Simulation summary

monoclinic C5H8NO4Tl (space group P2_1, no. 4) by r2SCAN+rVV10 shifted to the HSE06 gap → long-wavelength refractive index 1.73, electronic dielectric constant 2.99, 589 nm refractive index 1.76, optical birefringence (λ → ∞) 0.058, birefringence value (Δn) at λ = 589 nm 0.061, Abbe number Vd 37
C7H4BrN3O2 (space group P21/c) by r2SCAN+rVV10 shifted to the HSE06 gap → long-wavelength refractive index 1.98, electronic dielectric constant 3.92, 589 nm refractive index 2.19, optical birefringence (λ → ∞) 0.791, birefringence value (Δn) at λ = 589 nm 1.184, threshold energy for direct absorption of 1 per micrometer 2.56 eV
monoclinic Bi2GeO5 (space group Cm, no. 8) by r2SCAN shifted to the HSE06 gap + spin-orbit coupling → long-wavelength refractive index 2.15, electronic dielectric constant 4.60, 589 nm refractive index 2.24, optical birefringence (λ → ∞) 0.221, birefringence value (Δn) at λ = 589 nm 0.254, Abbe number Vd 15
rhombohedral sodium tantalum niobium nitride (Na4TaNb3N8) (space group R-3m, no. 166) by r2SCAN shifted to the HSE06 gap → long-wavelength refractive index 2.90, electronic dielectric constant 8.38, 589 nm refractive index 3.42, optical birefringence (λ → ∞) 0.723, birefringence value (Δn) at λ = 589 nm 1.167, threshold energy for direct absorption of 1 per micrometer 2.14 eV
monoclinic gold iridium sulfide (AuIrS2) (space group P2/c, no. 13) by r2SCAN shifted to the HSE06 gap → long-wavelength refractive index 3.41, electronic dielectric constant 11.6, 589 nm refractive index 4.16, optical birefringence (λ → ∞) 0.250, birefringence value (Δn) at λ = 589 nm 0.621, threshold energy for direct absorption of 1 per micrometer 1.33 eV
CrF5 (space group Pbcm) by r2SCAN+U+rVV10 shifted to the HSE06 gap → long-wavelength refractive index 1.76, electronic dielectric constant 3.10, 589 nm refractive index 1.81, optical birefringence (λ → ∞) 0.133, birefringence value (Δn) at λ = 589 nm 0.153, Abbe number Vd 21
trigonal potassium lithium rhenium fluoride (KLiReF6) (space group P-31c, no. 163) by r2SCAN shifted to the HSE06 gap → long-wavelength refractive index 1.46, electronic dielectric constant 2.13, 589 nm refractive index 1.47, optical birefringence (λ → ∞) 0.013, birefringence value (Δn) at λ = 589 nm 0.013, Abbe number Vd 71
monoclinic C15H18O3 (space group C2, no. 5) by r2SCAN+rVV10 shifted to the HSE06 gap → long-wavelength refractive index 1.72, electronic dielectric constant 2.97, 589 nm refractive index 1.76, optical birefringence (λ → ∞) 0.319, birefringence value (Δn) at λ = 589 nm 0.381, Abbe number Vd 23
triclinic C12H12Br3N2Sb (space group P-1, no. 2) by r2SCAN+rVV10 shifted to the HSE06 gap → long-wavelength refractive index 1.92, electronic dielectric constant 3.69, 589 nm refractive index 2.00, optical birefringence (λ → ∞) 0.209, birefringence value (Δn) at λ = 589 nm 0.230, Abbe number Vd 16
orthorhombic yttrium bismuth iron oxide (Y2BiFeO7) (space group Imma, no. 74) by r2SCAN+U shifted to the HSE06 gap → long-wavelength refractive index 2.21, electronic dielectric constant 4.90, 589 nm refractive index 2.39, optical birefringence (λ → ∞) 0.182, birefringence value (Δn) at λ = 589 nm 0.220, threshold energy for direct absorption of 1 per micrometer 2.47 eV
monoclinic mercury zinc telluride (HgZn2Te3) (space group Cc, no. 9) by r2SCAN shifted to the HSE06 gap + spin-orbit coupling → long-wavelength refractive index 2.96, electronic dielectric constant 8.77, 589 nm refractive index 3.37, optical birefringence (λ → ∞) 0.038, birefringence value (Δn) at λ = 589 nm 0.060, threshold energy for direct absorption of 1 per micrometer 1.18 eV
monoclinic thallium zirconium tungsten oxide (Tl2ZrW3O12) (space group C2, no. 5) by r2SCAN shifted to the HSE06 gap → long-wavelength refractive index 2.12, electronic dielectric constant 4.49, 589 nm refractive index 2.19, optical birefringence (λ → ∞) 0.090, birefringence value (Δn) at λ = 589 nm 0.103, Abbe number Vd 23
hexagonal Rb3ScSi2O7 (space group P6_3/mmc, no. 194) by r2SCAN shifted to the HSE06 gap → long-wavelength refractive index 1.69, electronic dielectric constant 2.85, 589 nm refractive index 1.71, optical birefringence (λ → ∞) 0.006, birefringence value (Δn) at λ = 589 nm 0.007, Abbe number Vd 53
trigonal Sr2CaBi2 intermetallic (space group P-3m1, no. 164) by r2SCAN shifted to the HSE06 gap + spin-orbit coupling → long-wavelength refractive index 3.34, electronic dielectric constant 11.1, 589 nm refractive index 3.76, optical birefringence (λ → ∞) 0.002, birefringence value (Δn) at λ = 589 nm 0.049, threshold energy for direct absorption of 1 per micrometer 0.89 eV
monoclinic CsReOF6 (space group P2_1/c, no. 14) by r2SCAN shifted to the HSE06 gap → long-wavelength refractive index 1.65, electronic dielectric constant 2.71, 589 nm refractive index 1.67, optical birefringence (λ → ∞) 0.138, birefringence value (Δn) at λ = 589 nm 0.153, Abbe number Vd 38
monoclinic RbRh(SO4)2 (space group C2/m, no. 12) by r2SCAN shifted to the HSE06 gap → long-wavelength refractive index 1.75, electronic dielectric constant 3.05, 589 nm refractive index 1.78, optical birefringence (λ → ∞) 0.034, birefringence value (Δn) at λ = 589 nm 0.045, Abbe number Vd 30
rhombohedral rubidium samarium thulium selenide (Rb4SmTm3Se8) (space group R-3m, no. 166) by r2SCAN+rVV10 shifted to the HSE06 gap → long-wavelength refractive index 2.27, electronic dielectric constant 5.16, 589 nm refractive index 2.41, optical birefringence (λ → ∞) 0.104, birefringence value (Δn) at λ = 589 nm 0.145, threshold energy for direct absorption of 1 per micrometer 3.44 eV
orthorhombic Sr5SiSb2 (space group Pnma, no. 62) by r2SCAN+rVV10 shifted to the HSE06 gap → long-wavelength refractive index 3.20, electronic dielectric constant 10.2, 589 nm refractive index 3.90, optical birefringence (λ → ∞) 0.141, birefringence value (Δn) at λ = 589 nm 0.503, threshold energy for direct absorption of 1 per micrometer 1.12 eV
monoclinic cesium calcium protactinium telluride (Cs3Ca2PaTe6) (space group C2/m, no. 12) by r2SCAN shifted to the HSE06 gap + spin-orbit coupling → long-wavelength refractive index 2.33, electronic dielectric constant 5.44, 589 nm refractive index 2.63, optical birefringence (λ → ∞) 0.064, birefringence value (Δn) at λ = 589 nm 0.151, threshold energy for direct absorption of 1 per micrometer 2.21 eV
monoclinic copper(II) hexafluorotitanate (CuTiF6) (space group C2/c, no. 15) by r2SCAN shifted to the HSE06 gap → long-wavelength refractive index 1.58, electronic dielectric constant 2.51, 589 nm refractive index 1.60, optical birefringence (λ → ∞) 0.037, birefringence value (Δn) at λ = 589 nm 0.038, Abbe number Vd 52
rhombohedral lithium indium rhodium oxide (Li4InRh3O8) (space group R-3m, no. 166) by r2SCAN shifted to the HSE06 gap → long-wavelength refractive index 2.25, electronic dielectric constant 5.07, 589 nm refractive index 2.34, optical birefringence (λ → ∞) 0.200, birefringence value (Δn) at λ = 589 nm 0.229, Abbe number Vd 18
KBa3US6 (space group R-3c) by r2SCAN+rVV10 shifted to the HSE06 gap → long-wavelength refractive index 2.20, electronic dielectric constant 4.85, 589 nm refractive index 2.32, optical birefringence (λ → ∞) 0.040, birefringence value (Δn) at λ = 589 nm 0.049, threshold energy for direct absorption of 1 per micrometer 3.22 eV
cubic sodium lithium magnesium fluoride (NaLi3Mg4F12) (space group Im-3, no. 204) by r2SCAN shifted to the HSE06 gap → long-wavelength refractive index 1.37, electronic dielectric constant 1.88, 589 nm refractive index 1.38, Abbe number Vd 120, threshold energy for direct absorption of 1 per micrometer 9.72 eV, computed blueshift of the absorption onset from the bandgap 0.08 eV
rhombohedral rubidium uranium tantalum sulfide (Rb2UTaS6) (space group R-3m, no. 166) by r2SCAN+rVV10 shifted to the HSE06 gap → long-wavelength refractive index 2.92, electronic dielectric constant 8.55, 589 nm refractive index 3.37, optical birefringence (λ → ∞) 0.430, birefringence value (Δn) at λ = 589 nm 0.561, threshold energy for direct absorption of 1 per micrometer 0.98 eV